Compound	Space group	System	experimental value	Method	Calculated smallest direct gap [eV]
hexagonal Na3Sb	P63/mmc	(0001) surface, 4.8 Å film	bulk Na3Sb (α, P63/mmc): band gap 1.1 eV	SCAN	0.929
Sn$_{2}$Sb$_{2}$Se$_{5}$(010) surface	Cm	5.9 Å thick layer	-	WC	1.051